the entrance-channel complex of the gas-phase Sc(C₂H₅)Cl₂ + Zn(C₂H₅)₂ → Sc(C₂H₅)₂Cl + Zn(C₂H₅)Cl exchange reaction (S = 0) was studied in ωB97X-D3(BJ), where its d(Zn–Cl) for the bond formed by the reaction equals 2.72 Å and its zinc-chlorine bond order from Mayer analysis for the bond that the reaction forms equals 0.17.

Within ωB97X-D3(BJ), the TS of the ligand exchange MoOCl₃(g) + Zn(C₂H₅)₂(g) → MoO(C₂H₅)Cl₂(g) + Zn(C₂H₅)Cl(g) (on the doublet potential energy surface) is found to have a length of the forming Zn–Cl bond of 3.14 Å and a Mayer bond order of the developing zinc–chlorine bond of 0.04.